Calculated properties

Q: What does r2SCAN+rVV10 give for monoclinic CoSeBr (space group C2/m)?
A: The mean interlayer spacing ⟨d⟩ is 5.870 Å.

Q: What does vdW-DF give for the (100) facet of tetragonal LaScRhSi2 (space group I-4m2) (4.2 Å thick film) (remark: doubtful: it includes the strain energy of another functional's geometry)?
A: The surface energy σ is 1.37 J m⁻².

Q: What does DFT (r2SCAN) give for a (110) film of TiCoNiCu (about 8 Å thick, with Ag for the outermost Cu)?
A: The density of states N(E) averaged over approximately EF ± 0.2 eV is 0.598 states/eV per atom, the spin polarization around the Fermi energy is -31.15 % and the max. atomic spin moment ms is 1.247 Bohr magnetons.

Q: What does TM give for Sr4Sb2O (space group I4mm) (remark: doubtful)?
A: The V/N is 30.2 Å³/atom.

Q: What does DFT-PBEsol give for orthorhombic WTiV2O8 (space group Cmmm)?
A: The density of states N(E) averaged over approximately EF ± 0.4 eV is 0.489 states/eV per atom, the spin polarization around the Fermi energy is 59.62 % and the max. atomic spin moment ms is 1.196 Bohr magnetons.

Q: What does optB88-vdW give for platinum incorporated on the ruthenium sublattice (site 1 of 2) in tetragonal HfZr5Ru4 (space group P4/mmm) (12.5% Pt-doped)?
A: The density of states N(E) averaged over approximately EF ± 0.4 eV is 0.667 states/eV per atom.

Task: estimate the r2SCAN+D3(BJ) result for the (110) facet of cubic Rb2NaRuF6 (space group Fm-3m) (12.0 Å thick film).
Answer: computed energy gap 0.36 eV

Task: estimate the DFT (r2SCAN) result for the (100) facet of tetragonal Sc5As4S (space group I4/m) (8.5 Å thick film).
Answer: surface energy σ 1.03 J m⁻²

Task: estimate the DFT-PBEsol result for arsenic incorporated on the silicon sublattice in orthorhombic ZnSiN2 (substituted fraction x = 1/8) (remark: doubtful: the cell isn't fully relaxed).
Answer: total spin moment per cell 0.969 Bohr magnetons and max. atomic spin moment ms 0.208 Bohr magnetons

Task: estimate the DFT (LDA) result for tetragonal BaZnIn3 (space group I4mm).
Answer: density of states N(E) averaged over approximately EF ± 0.4 eV 0.364 states/eV per atom

Task: estimate the DFT-PBEsol result for a neutral carbon-site vacancy (site 1 of 3) in monoclinic Ge8Si5C3 (space group Cm) (48-atom simulation cell, with respect to the elemental phases).
Answer: ΔEf -0.84 eV

Task: estimate the vdW-DF3-opt1 result for the (100) facet of monoclinic KTlS (space group P2_1/m) (22.2 Å thick film).
Answer: CBM depth below vacuum 2.11 eV

Q: What does hybrid DFT (HSE06) give for cesium incorporated on the barium sublattice in hexagonal BaPtBi (space group P-6m2) (substituted fraction x = 1/8)?
A: The ΔE_sub is 2.35 eV.

Q: What does HSE12 give for copper incorporated on the iridium sublattice in tetragonal Ca3Ir4Si4 (space group I-42m) (substituted fraction x = 1/12)?
A: The density of states N(E) averaged over approximately EF ± 0.4 eV is 0.275 states/eV per atom.

Q: What does DFT (r2SCAN) give for In substituting for Al in Nb2Cr3Al (space group R-3m) (1 in 4)?
A: The a is 4.834 Å, the lattice parameter c is 12.79 Å, the average distance from the impurity site to the 12 nearest atoms is 2.747 Å and the per-atom volume change ΔV/V0 is 1.844 %.

Q: What does hybrid DFT (HSE06) give for cesium incorporated on the barium sublattice (site 1 of 2) in rhombohedral KBa2TlI6 (space group R3) (substituted fraction x = 1/8)?
A: The a is 8.851 Å, the lattice parameter c is 23.56 Å, the average distance from the impurity site to the 6 nearest atoms is 3.834 Å and the per-atom volume change ΔV/V0 is 0.219 %.

Q: What does PET-OMAD-S+D3(BJ) (machine-learned potential) give for orthorhombic Cu4Zn2SiGeSe8 (space group Amm2)?
A: The transverse sound velocity vt of the polycrystalline aggregate is 2.185 km s⁻¹ and the elastic-constant Debye temperature TD is 267.6 K.

Q: What does DFT-PBEsol give for the (101) surface of Pt2AgGa2 (space group P4/mbm) (10.5 Å film)?
A: The surface energy σ is 1.47 J m⁻².

Q: What does DFT (r2SCAN) give for cerium incorporated on the barium sublattice in rhombohedral Ba2LaTaO6 (space group R-3) (12.5% Ce-doped) (remark: doubtful)?
A: The total spin moment per cell is 1.94 Bohr magnetons.

Task: estimate the OFR2 result for mercury incorporated on the gallium sublattice in orthorhombic CdGaNO (space group Pca2_1) (substituted fraction x = 1/8) (remark: doubtful: it includes the strain energy of another functional's geometry).
Answer: ΔE_sub 5.01 eV

Q: What does HISS give for BaRhPdSb2 (space group P4/nmm)?
A: The computed energy gap is 0.00 eV.

Q: What does DD-RSH-CAM give for hydrogen incorporated on the oxygen sublattice (site 1 of 9) in breyite (CaSiO3) (substituted fraction x = 1/36)?
A: The computed energy separation between the highest filled and lowest empty states is 0.000 eV.

Q: What does DFT-PBEsol give for tetragonal TiRh8 (space group I4/mmm)?
A: The density of states N(E) averaged over approximately EF ± 0.2 eV is 1.270 states/eV per atom, the G_Hill is 150.1 GPa, the Hill-averaged Young's modulus is 381.2 GPa, the C11 is 501.4 GPa, the C12 is 117.7 GPa and the C13 is 210.6 GPa.

Q: What does HISS give for a freestanding sheet of CaBi2S4?
A: The computed maximum bandgap in the neighbourhood of the Fermi energy is 2.561 eV and the computed energy separation between the highest filled and lowest empty states is 2.561 eV.

Q: What does MACE-MPA-0 (machine-learned potential) give for La substituting for Sr in SrAuSbSe3 (space group P21/m) (1 in 4)?
A: The ΔE_sub is -0.59 eV.

Task: estimate the vdW-DF-C09 result for the (100) facet of tetragonal SrAg5In (space group I-4m2) (10.8 Å thick film) (remark: doubtful).
Answer: density of states N(E) averaged over approximately EF ± 0.2 eV 0.349 states/eV per atom

Task: estimate the DFT (r2SCAN) result for the (110) facet of CsCl-type ZrCo (11.1 Å thick film) (remark: not the ground state).
Answer: density of states N(E) averaged over approximately EF ± 0.2 eV 0.624 states/eV per atom, spin polarization around the Fermi energy 19.52 % and max. atomic spin moment ms 1.489 Bohr magnetons

Q: What does DFT (r2SCAN) give for the (010) facet of monoclinic Zr2TiRuN4 (space group P2_1/m) (8.0 Å thick film)?
A: The mean distance to the closest neighbouring atom is 2.057 Å, the slab thickness between the outermost nuclei is 6.700 Å and the separation of the closest pair of atoms is 1.892 Å.

Task: estimate the DFT (r2SCAN) result for a neutral tellurium-on-antimony antisite defect in monoclinic SbTe5 (space group P2/m) (48-atom supercell).
Answer: mean outward NN displacement Δr around the defect 0.084 Å and greatest distance moved by any host atom 0.313 Å

Task: estimate the DFT (LDA) result for gallium incorporated on the lead sublattice in orthorhombic SrCaPb (space group Pnma) (substituted fraction x = 1/8) (remark: doubtful: the moment doesn't fit the electron count, so bands are partly filled on this k-mesh).
Answer: total spin moment per cell 0.561 Bohr magnetons and max. atomic spin moment ms 0.193 Bohr magnetons

Q: What does hybrid DFT (HSE06) give for a neutral platinum-on-lanthanum antisite defect in tetragonal Mg2LaPt2 (space group P4/mmm) (30-atom supercell)?
A: The density of states N(E) averaged over approximately EF ± 0.4 eV is 0.371 states/eV per atom.

Task: estimate the DFT-PBEsol result for a neutral germanium-on-platinum antisite defect in a sheet of Ge2PtS2Te2 (35-atom simulation cell, with respect to the elemental phases).
Answer: ΔEf 1.89 eV